Simulation summary

formula & space group & system & functional & remark & result \\
\hline
Nb6WZn & I4/mmm & neutral W-on-Zn antisite, 32-atom cell & HSE06 & - & density of states within about 0.4 eV of the Fermi energy 0.789 states/eV per atom \\
VWMoRu & F-43m & neutral W vacancy, 32-atom cell & mBEEF & - & density of states within about 0.4 eV of the Fermi energy 0.769 states/eV per atom \\
tetragonal ZnMg5O6 & P-4m2 & - & HSE06 & - & calculated electronic band gap 4.02 eV \\
hexagonal InAuLu & P-62m & - & PET-OMat-S (machine-learned potential) & - & volume 22.3 A^3/atom \\
orthorhombic Nb2TiSi6 & C222 & As dopant on a Si site (As_Si) (next to 4 Nb, 9 Si and 1 Ti), 1 of 24 replaced & r2SCAN+D3(BJ)-ATM & doubtful: it includes the strain energy of another functional's geometry & substitutional energy 0.15 eV \\
TlCrOsO6 & P312 & (11-20) surface, 5.1 Å film & HISS & - & calculated electronic band gap 3.67 eV \\
Zr5Pt3 & P63/mcm & Mo substituting for Zr (8-fold site), 1 in 20 & MS-PBEl & - & density of states within about 0.4 eV of the Fermi energy 0.920 states/eV per atom \\
monoclinic Ga2HgSe2 & C2/m & - & r2SCAN & - & K0 20 GPa \\
L10 VIr & P4/mmm & (101) surface, 8.7 Å film & PBEsol & - & surface energy σ 2.62 J/m^2 \\
tetragonal PbSn3La4O4 & I4mm & - & SevenNet-0 (machine-learned potential) & - & K0 52 GPa \\
cubic Al8Cu3Ru & Pm-3m & Fe dopant on an Al site (Fe_Al), 1 of 32 replaced & r2SCAN & - & density of states within about 0.4 eV of the Fermi energy 0.382 states/eV per atom; degree of spin polarisation around EF -5.43 %; total magnetization of the cell 3.038 μ_B; largest local spin magnetic moment μ_spin 3.144 μ_B \\
SrLaO4 & Cm & (010) surface, 6.1 Å film & HISS & - & vacuum work function 5.07 eV \\